{"formula": "α-cristobalite SiO2(101) with 4.9 single silanols per nm²", "case": "reaction O-Mo(NtBu)2(NMe2)* + H2O + H2O → O-Mo(NtBu)2(OH)* + HNMe2 + H2O (co-reactant's ligand exchange; following O-H* + Mo(NtBu)2(NMe2)2 → O-Mo(NtBu)2(NMe2)* + HNMe2; the grafted Mo is bonded to one O of the surface), 1.63 nm² cell", "xc": "RPBE//r2SCAN+rVV10", "remark": "not checked against measurements", "binding energy of both co-adsorbed molecules before reaction, negative if bound [eV]": 0.28, "net reaction energy including product desorption, from separated reactants to separated products [eV]": -0.16, "E(separated products, best site found) − E(separated reactants) [eV]": -0.35, "ΔE_rxn from the separated reactants to the adsorbed products, prior to desorption [eV]": -0.32, "energy cost of releasing both volatile products from the surface into the gas phase [eV]": 0.16}